Calculated properties

## potassium thallium cadmium chloride (K2Tl2CdCl6) (C2/m)
r2SCAN+rVV10 results
nearest-neighbour Cd–Cl distance: 2.65 Å
nearest-neighbour K–Cl distance: 3.07 Å
nearest-neighbour Tl–Cl distance: 3.11 Å

## hexagonal Rb3Bi
r2SCAN+rVV10 results
nearest-neighbour Rb–Bi distance: 3.70 Å

## magnesium palladium phosphide (Mg2Pd8P) (P4/mmm)
r2SCAN meta-GGA results
nearest-neighbour Pd–P distance: 2.41 Å
nearest-neighbour Mg–Pd distance: 2.77 Å
closest Pd–Pd contact distance: 2.77 Å

## manganese ruthenium arsenide (MnRu2As) (Fm-3m)
r2SCAN meta-GGA results
nearest-neighbour Mn–Ru distance: 2.60 Å
nearest-neighbour Ru–As distance: 2.60 Å

## Mg5Ga2Sn2 (Cmce)
r2SCAN meta-GGA results
closest Ga–Ga contact distance: 2.53 Å
nearest-neighbour Mg–Ga distance: 2.70 Å
nearest-neighbour Mg–Sn distance: 2.99 Å

## YAgIn5 intermetallic (P4/mmm)
r2SCAN meta-GGA results
nearest-neighbour Ag–In distance: 2.87 Å
closest In–In contact distance: 3.09 Å
nearest-neighbour Y–In distance: 3.23 Å

## As2 La6 Sb1 Se3 (C2/m)
r2SCAN+rVV10 results
nearest-neighbour La–As distance: 3.03 Å
nearest-neighbour La–Se distance: 3.05 Å
nearest-neighbour La–Sb distance: 3.15 Å

## lithium cadmium zinc fluoride (Li2CdZnF6) (R3)
r2SCAN meta-GGA results
nearest-neighbour Li–F distance: 1.91 Å
nearest-neighbour Zn–F distance: 2.00 Å
nearest-neighbour Cd–F distance: 2.18 Å

## Ti3Bi intermetallic (P21/m)
r2SCAN meta-GGA results
closest Ti–Ti contact distance: 2.73 Å
nearest-neighbour Ti–Bi distance: 2.89 Å

## Ba6MgAg5 (Cmmm)
r2SCAN meta-GGA results
nearest-neighbour Ba–Ag distance: 3.45 Å
nearest-neighbour Ba–Mg distance: 3.63 Å

## CmBrCl2 (Pm)
r2SCAN+rVV10 results
closest curium–chlorine separation: 2.85 Å
closest curium–bromine separation: 2.98 Å

## HfCoPt2 (P4/mmm)
r2SCAN meta-GGA results
nearest-neighbour Co–Pt distance: 2.78 Å
nearest-neighbour Hf–Pt distance: 2.78 Å

## Ca2YAgS4 (P2/m)
r2SCAN meta-GGA results
nearest-neighbour Y–S distance: 2.74 Å
nearest-neighbour Ca–S distance: 2.78 Å
nearest-neighbour Ag–S distance: 2.83 Å

## scandium zirconium indium nitride (ScZr2InN) (P4/mmm)
r2SCAN meta-GGA results
nearest-neighbour Sc–N distance: 2.23 Å
nearest-neighbour Zr–N distance: 2.25 Å
nearest-neighbour Zr–In distance: 3.17 Å

## C2 Ga1 Se1 Ti4 (P-6m2)
r2SCAN meta-GGA results
nearest-neighbour Ti–C distance: 2.13 Å
nearest-neighbour Ti–Se distance: 2.59 Å
nearest-neighbour Ti–Ga distance: 2.83 Å

## zinc iridium selenide (ZnIr2Se4) (Fd-3m)
r2SCAN meta-GGA results
nearest-neighbour Ir–Se distance: 2.49 Å
nearest-neighbour Zn–Se distance: 2.51 Å